Compound, Symmetry, System, Functional, Remark, τ_max (relaxed only along the normal) [GPa]
tetragonal titanium monoaluminide, #123, "1/6[11-2](111) slip, under 3% tensile strain along the plane's normal, counting the work against that constant stress", r2SCAN, not checked against measurements, 4.15
hexagonal titanium, #194, "1/3[-12-10](10-10) slip, under 3% tensile strain along the plane's normal, counting the work against that constant stress", r2SCAN, not checked against measurements; this method probably overstates the magnetism; the true top may lie between two points, 3.39
cubic cobalt monosilicide, #198, "slip on (001) with slip vector [110], between atomic planes 1.28 Å apart", r2SCAN, not checked against measurements; this method probably overstates the magnetism, 28.15